crystal; space group; system; method; remark; E_b of interstitial Ar to the vacancy (no ZPE, E_b > 0 for attraction) [eV]; trapping energy of interstitial argon at the vacancy (positive if trapping is favourable, including r2SCAN zero-point energy) [eV]
TiSi2 (titanium disilicide); Fddd, orthorhombic; V_Ti–Ar complex, Ar next to 4 Ti and 10 Si, one Si atom moved from its own site to a site of Ti; r2SCAN+rVV10 on rescaled r2SCAN geometries; "not checked against measurements; the small cell strains the interstitial, raising its energy"; 3.07; 3.07